Formula & Symmetry & Case & Theory & Energy relative to the unstrained cell [meV/atom] & Mean in-plane stress, positive in tension [GPa] \\
\hline
trigonal MgHg$_{5}$Se$_{4}$Te$_{2}$ & P3m1, no. 156 & (0001)-plane biaxial strain: -1% & GGA-PBEsol & 1.485 & -0.787 \\